Simulation summary

Calculations on Ni5Al2Ge [I4/mmm] with r2SCAN meta-GGA yield a formation energy of -0.40 eV per atom.
Calculations on Ba2AgInO4 [P4/mmm] with r2SCAN meta-GGA yield a magnetic moment of 0.00 μB per atom.
With r2SCAN meta-GGA, we obtain for Y6C3Te2 [R-3m] a formation energy of -0.89 eV per atom.
With r2SCAN meta-GGA, we obtain for Cu2HgGeTe2Se2 [C2] a formation energy of -0.21 eV per atom.